DFT-HSE06 run on alpha-quartz SiO2 [P3221], As on Si's site next to Mg on Si's site, in its lowest form at each charge (remark: not checked against measurements) finished: Ω_rel for q = -1 with E_F at the valence-band maximum = 12.9 Å³, relaxation volume for q = -1, E_F at the CBM = -3.9 Å³, ∂E^f/∂ε_biax, (001) plane, tensile ε > 0, q = -1, E_F = VBM = -61 meV/%, dE_f/dε for uniaxial stress ∥ [100] (ε > 0 in tension, q = -1, E_F = E_VBM, min. over orientations) = -54 meV/%, maximum strain derivative of the defect formation energy over orientations, uniaxial tension along [100], charge state -1, Fermi level at the VBM = 13 meV/%